First-principles data

Calculations on Ga3PAsSb (P3m1) (-2% uniaxial strain along [0001]) with HSE06 hybrid DFT yield a calculated band gap of 0.36 eV.